| Compound | Space group | Method | Result |
|---|---|---|---|
| RbBaBeF5 | P3m1 | DFT-r2SCAN | electronic dielectric constant 2.14; lowest optical phonon frequency at Γ 28 cm^-1; highest phonon frequency at Γ with the non-analytical term correction 942 cm^-1; average frequency ω$_{avg}$ of the polar lattice vibrations 29 cm^-1 |
| Ga(NH3)2F3 | C2/m | DFT-HSE06 | calculated smallest valence-to-conduction band separation at the same k-point 7.44 eV |
| Rb$_2$O (rubidium oxide) | #62 | r2SCAN+rVV10 | magnetic moment per atom 0.00 Bohr magnetons per atom |
| Nb$_2$VSiC | #63 | DFT-r2SCAN | width of the spectral range with hyperbolic behavior 0.00 eV; metric chroma (C*) 8; CIELAB lightness 78; color coordinate a* -1; b* 8; smallest principal plasma frequency ħω_p 2.86 eV |